Computed values

PbCdSeTe [R3m], (11-20) surface, d_slab = 8.7 Å
functional: revPBE
electron affinity (EA): 3.30 eV

gallium niobium carbide (GaNbC2) [P63mc], (10-10) surface, d_slab = 14.9 Å
functional: DFT-PBE
electron affinity (EA): 3.42 eV